With r²SCAN+rVV10, we obtain for the reaction C4H10O3P* → C4H9* + HO3P* at a full inhibitor layer of butylphosphonic acid (bound by BuPO3H2 → PC4H10O3* + ½ H2; 5.9 per nm²) on bare Mo(110) (1.54 nm² cell) (remark: a structure isn't fully relaxed; other bonds change too) an atoms-in-molecules (AIM) charge of the reacting Mo atom at the transition state of 0.69 e, an atoms-in-molecules (AIM) charge of the reacting C atom at the transition state of -0.21 e and an atoms-in-molecules (AIM) charge of the reacting P atom at the transition state of 2.33 e.